DFT results

crystal; space group; case; theory; remark; result; measured
AuCuS; Cmcm, No. 63; -; PET-MAD-S 1.6 (machine-learned potential); -; bulk modulus K 61 GPa; -
SrTiH₄; R3̄m, No. 166; at 8 GPa; WC; -; volume per atom 9.4 Å³/atom; -
Ti₃TaC₃; Cmcm, No. 63; -1.6% biaxial strain in the (010) plane; HSEsol+SOC; -; density of states within about 0.4 eV of the Fermi energy 0.271 states/eV per atom; -
VNi5; Cmmm; +3% uniaxial strain along [001]; MEAM (force field); doubtful: it relaxed to a cell whose proportions differ from the given one's by over 8%; volume per atom 11.7 Å³/atom; -
KScSe2; P4/mbm; -; MS1; -; volume per atom 29.7 Å³/atom; -
CdSnZnSe₃; P3m1, No. 156; -; PET-OMat-S (machine-learned potential); -; lowest Γ-point phonon frequency excluding acoustic modes (imaginary reported as negative) -34.91 cm^-1; -
HfZrTa₄Mo₂C₆; Pm, No. 6; -0.75% biaxial strain in the (010) plane; GGA-PBEsol; -; "density of states within about 0.4 eV of the Fermi energy 0.321 states/eV per atom; E_strain 2.470 meV/atom; average in-plane stress (σxx + σyy)/2 (tensile > 0) -4.250 GPa"; -
In₇GaTe₃Se₅; P3m1, No. 156; at 4.5 GPa; HSE06+D3; -; volume per atom 27.8 Å³/atom; -
InBr₂I; P6₃/mmc, No. 194; on the lattice of TlBr2I; GGA-PBEsol; -; "C11 9.25 GPa; C12 7.96 GPa; C13 12.58 GPa; C33 24.79 GPa; C44 -0.78 GPa"; -
Lu₃Al₇; Cmmm, No. 65; -; GGA-PBEsol; without LO-TO splitting; highest phonon wavenumber at q = 0 (without LO–TO splitting) 278 cm^-1; -
Sc₆Te₂S; C2/m, No. 12; -; PET-OMat-S (machine-learned potential); -; "shear modulus (VRH average) 40.13 GPa; E_Hill 101.7 GPa; VRH Poisson's ratio 0.267; longitudinal sound speed in the polycrystalline material 5.235 km s⁻¹; vt (polycrystal) 2.950 km s⁻¹; elastic Debye temperature θD 347.2 K"; -
KLi2LaBr6; R3; -; MACE-MPA-0 (machine-learned potential); -; formation enthalpy -1.90 eV/atom; -
CeZrSbO6; P312; -; SevenNet-l3i5 (machine-learned potential); -; lowest Γ-point phonon frequency excluding acoustic modes (imaginary reported as negative) 88.97 cm^-1; -
Rh₂Cu₄Al₉; P3̄m1, No. 164; -; SevenNet-0 (machine-learned potential); -; bulk modulus K 116 GPa; -
HfFe₅; F4̄3m, No. 216; +2% biaxial strain in the (001) plane, other dimensions held; HSE06 hybrid DFT; -; net magnetic moment μ 2.04 Bohr magnetons per atom; -
cubic perovskite BaZrO₃; -; -3% biaxial strain in the (110) plane; DFT-LDA; -; calculated Eg^dir 3.101 eV; unstrained BaZrO3 (cubic perovskite, Pm-3m): smallest direct gap = 5.3 eV (Gamma-Gamma)